Simulation summary

Crystal, Space group, Case, Method, Remark, Result
Cu2ZnSnSe4 (copper zinc tin selenide), I-42m, -0.75% biaxial strain in the (100) plane, PBEsol, -, strain energy 0.600 meV per atom; mean in-plane normal stress in the tension-positive convention -0.530 GPa
CsCl-type LaZn, Pm-3m, -, PET-OMAD-S (machine-learned potential), without LO-TO splitting, highest Γ-point phonon frequency 121 cm^-1